DFT results

- C12H6CdF2N2O4 (space group C2/c): r2SCAN+rVV10 E(VB) − E(VB−1) 0.00 eV
- Sr2Cu2HfSe5 (space group C2/m): r2SCAN E(VB) − E(VB−1) 0.03 eV
- AgBiF4 (space group P4/mmm): r2SCAN E(VB) − E(VB−1) 0.00 eV
- CaCu2F12 (space group P-4m2): r2SCAN+rVV10 E(VB) − E(VB−1) 0.00 eV
- SrTiSi3O9 (space group P-6c2): r2SCAN E(VB) − E(VB−1) 0.12 eV
- C9H7FO2S (space group P-1): r2SCAN+rVV10 E(VB) − E(VB−1) 0.10 eV
- BaLaAgTe3 (space group Cmcm): r2SCAN+rVV10 E(VB) − E(VB−1) 0.00 eV
- AgIn3Te4 (space group P-4m2): r2SCAN+rVV10 E(VB) − E(VB−1) 0.20 eV
- Rb2AgAlAs2 (space group Ibam): r2SCAN+rVV10 E(VB) − E(VB−1) 0.25 eV
- RbCaIBr2 (space group P4mm): r2SCAN+rVV10 E(VB) − E(VB−1) 0.00 eV
- Dion–Jacobson layered perovskite CsLaTa2O7: r2SCAN E(VB) − E(VB−1) 0.00 eV
- RbLiZnS2 (space group I-4m2): r2SCAN E(VB) − E(VB−1) 0.00 eV
- Y2MgSe4 (space group I-42d): r2SCAN E(VB) − E(VB−1) 0.25 eV
- CsRb2Ca2Cl7 (space group I4/mmm): r2SCAN+rVV10 E(VB) − E(VB−1) 0.00 eV
- cubic K2Ca2(SO4)3: r2SCAN E(VB) − E(VB−1) 0.00 eV
- KTl2Np3O12 (space group R-3m): r2SCAN E(VB) − E(VB−1) 0.61 eV
- ordered BeGe0.5Si0.5N2 (space group I-4): r2SCAN E(VB) − E(VB−1) 0.00 eV
- Cs2KTlCl4 (space group P2/m): r2SCAN+rVV10 E(VB) − E(VB−1) 0.96 eV
- AgGaAt4 (space group I-4): r2SCAN+rVV10 E(VB) − E(VB−1) 0.00 eV
- C10H18AgN3O6 (space group P-1): r2SCAN+rVV10 E(VB) − E(VB−1) 0.01 eV
- spinel ZnAl2Se4: r2SCAN E(VB) − E(VB−1) 0.00 eV
- Cu9In11Se20 (space group I-4): r2SCAN+rVV10 E(VB) − E(VB−1) 0.90 eV
- BaTi2F10 (space group C2/c): r2SCAN E(VB) − E(VB−1) 0.00 eV
- LaCu3S3 (space group P-31m): r2SCAN E(VB) − E(VB−1) 0.00 eV
- Zr3Au4Sn4 (space group I-42m): r2SCAN E(VB) − E(VB−1) 0.40 eV
- Fr2CdS2 (space group Ibam): r2SCAN+rVV10 E(VB) − E(VB−1) 0.00 eV
- C30H28N2O4 (space group P-1): r2SCAN+rVV10 E(VB) − E(VB−1) 0.20 eV
- Ca4Se3S (space group P2/c): r2SCAN+rVV10 E(VB) − E(VB−1) 0.00 eV
- Ag3SF (space group R3): r2SCAN E(VB) − E(VB−1) 0.20 eV
- CsTl2AsO4 (space group Imm2): r2SCAN E(VB) − E(VB−1) 0.28 eV
- ordered Sb2Se2.25S0.75 (space group P-1): r2SCAN+rVV10 E(VB) − E(VB−1) 0.00 eV
- SbOBr (space group C2/m): r2SCAN+rVV10 E(VB) − E(VB−1) 0.82 eV